DFT results

compound & symmetry & theory & Bader volume averaged over Na sites [Å^3] & Bader volume averaged over Mn sites [Å^3] & Bader volume averaged over Se sites [Å^3] \\
\hline
MnNa$_{2}$Se$_{2}$ & Ibam & r²SCAN+rVV10 & 10.1 & 14.1 & 41.7 \\